r2SCAN predicts that Cl:CdS in the wurtzite (P6₃mc) structure at [Cl] = 2.8×10²⁰ cm⁻³, i.e. 1.39% of the S sites (periodic array of neutral dopants, at the undoped r2SCAN+rVV10 lattice) (remark: not checked against measurements) has a change from spin-orbit coupling in the Fermi level's depth in the band (undoped host with as many electrons in rigid bands) of -0.001 eV.

LAK on r2SCAN geometries predicts that an O atom (bonded to 4 In at 2.10 to 2.40 Å) in a-In–Ga–Zn–O with cation ratio In:Ga:Zn = 3:1:1 (defect-free, quenched sample 6) (remark: such values missed their lab check; a learned potential made the glass) has a quadrupole coupling C_Q of ¹⁷O of 1.79 MHz.

HISS gives Pd replacing Ga in GaAs (net spin 3 μB at charge 0 and 2 μB at charge -1) (remark: the spin is unsure; this method missed its lab check) a transition level above valence band (0/-1) of 0.64 eV and a transition level below conduction band (0/-1) of 1.08 eV.

r2SCAN + T-matrix and Boltzmann transport gives Ta on Zn's site in ZnInGaO4 [R3m] (ordered model, charge +3, no free-carrier scattering, 1e20 defects/cm³) (remark: this method missed its lab check on dopants that give free carriers; the defect's scattering is probably a little low; the real, disordered material conducts heat much less well) a lattice thermal conductivity at 300 K (along c) of 12.3 W/(m K).

r2SCAN+rVV10 gives initially clean Ru(10-10) after adsorption of 6.5 N atoms per nm² (0.92 nm² cell) (remark: from a provisional projection; r2SCAN+rVV10's magnetism here may be an artefact) a mean N-Ru ICOHP (added N bonded to 3 Ru) of -4.93 eV and a mean N-Ru bond order ICOBI (added N bonded to 3 Ru) of 0.75.

HSE06 predicts that Sn on Al's site in InAl3As4 [P-43m] (an ordered alloy) (remark: a lower state may be missing; a further charge may be stable; this method missed its lab check) has a highest stable charge of 1 e.

PBEsol ΔSCF on HSE06 geometries gives a Si atom (bonded to 1 F at 1.61 Å and 3 Si at 2.36 to 2.44 Å; bonded to the added F; 1.1 Å into the Si from the interface) at a Si dangling bond (backed by three Si) with added F (charge 0; 0.3 Å into the Si from the interface) in a stack of Si(001)–Si2N2O interface (remark: atoms' shifts narrowly missed their lab check; one small model of the interface; the frozen core made Si's shifts 12% too large in test molecules) a core-level Si 2p binding-energy shift (relative to the same atom without the defect) of 0.98 eV, an initial-state part of the Si 2p shift (relative to the same atom without the defect) of 0.86 eV and a final-state (screening) part of the Si 2p shift (relative to the same atom without the defect) of 0.12 eV.

r2SCAN predicts that tetragonal SnO2 [P42/mnm, No. 136] (rutile-type structure, in tension along [110], other stresses relaxed) (remark: past the first instability in r2SCAN) has a strain energy (at 10% tensile strain) of 104.9 meV/atom, a strain energy (at 12.5% tensile strain) of 151.5 meV/atom, a strain energy (at 15% tensile strain) of 200.7 meV/atom, a strain energy (at 17.5% tensile strain) of 250.2 meV/atom and a strain energy (at 20% tensile strain) of 298.2 meV/atom.

r2SCAN-D4//ωB97X-D3(BJ) predicts that the gas-phase dissociative electron attachment e⁻ + Sc(tBu)Cl2 → Sc(tBu)Cl + Cl⁻ (remark: not checked against measurements) has a thermochemical threshold energy at 0 K of 1.82 eV.

LAK on r2SCAN geometries predicts that an H atom (neighbours In at 1.92 Å (which has 5 O), In at 1.92 Å (4 O); nearest O at 2.52 and 2.71 Å) at an O vacancy holding one H (charge -1; as H on metal; the missing O was bonded to 3 In and 1 Ga; nearest metals Ga at 1.8 Å, In at 2.2 Å, In at 2.4 Å, In at 2.5 Å and Ga at 3.4 Å) in a-In–Ga–Zn–O with cation ratio In:Ga:Zn = 2:1:2 (remark: such values missed their lab check, which had only other elements; a learned potential made the glass; it may ionize in a larger cell; metals trap two of the electrons, and in HSE06 such forms are almost never as stable as charge +1; the sign means little, as η is near 1) has a quadrupole coupling C_Q of ²H of -0.035 MHz and a field-gradient asymmetry η of 0.92.

rev-vdW-DF2 gives SiH2I2 adsorbed on the Si-terminated (110) face of Mo3Si after preadsorption of 3.7 N(CH3)2 species per nm² (1.35 nm² cell) (remark: this method missed its lab check on clean surfaces; the layer rearranges into a higher form than its reference, and a lower one may exist; the search may have missed a lower arrangement of the layer) an adsorption energy (negative if bound) of -1.30 eV.

PBEsol ΔSCF on r2SCAN geometries predicts that a Ti atom (bonded to 1 C at 2.08 Å, 4 Al at 2.77 to 2.92 Å and 4 Ti at 2.88 to 2.98 Å; 3.3 Å from the defect's centre; 4.1 Å into the electrode from the electrode's outer plane) at Cl on C's site (0.8 Å into the electrode from the electrode's outer plane) in a stack of m-HfO2(001) between two Ti3AlC(001) contacts (remark: atoms' shifts narrowly missed their lab check; one small model of the interface; includes a wider rearrangement of the stack; the stack's own moments are left out) has a core-level Ti 2p3/2 binding energy (from the Fermi level, calibrated to one measured line) of 454.51 eV, a core-level Ti 2p binding-energy shift (relative to the mean line inside the electrode without the defect) of -0.08 eV, an initial-state part of the Ti 2p shift (relative to the mean line inside the electrode without the defect) of -0.03 eV and a final-state (screening) part of the Ti 2p shift (relative to the mean line inside the electrode without the defect) of -0.05 eV.